We ran HSE06 on NaMg6AlGe3O13(OH)F in P-1 (remark: with a line 81% as strong at 807 cm⁻¹) and found that its HSE06 frequency of the strongest IR mode is 526 cm^-1.